Calculated properties

With DFT-r2SCAN, we obtain for InGa3Sb4 (R3m) a ρ of 5.534 g cm⁻³, an average distance from each atom to its closest neighbor of 2.673 angstrom, a lattice parameter a of 4.413 angstrom, a c-axis length of 43.29 angstrom and an average distance from the Sb site to its 4 nearest neighbors of 2.705 angstrom.

Calculations on rhombohedral InAlO3 (No. 148) with WC yield a calculated E_gap of 2.59 eV.

Calculations on Ni4AuIn3 (P4/mmm) with SevenNet-l3i5 (machine-learned potential) (remark: doubtful: it relaxed to a cell whose proportions differ from the given one's by over 8%) yield a K0 of 136 GPa.

Calculations on MgPt2Sn (I4/mmm) with MACE-MPA-0 (machine-learned potential) (remark: doubtful: it relaxed to a cell whose proportions differ from the given one's by over 8%; without LO-TO splitting) yield a maximum zone-center phonon frequency (no LO-TO splitting) of 268 1/cm.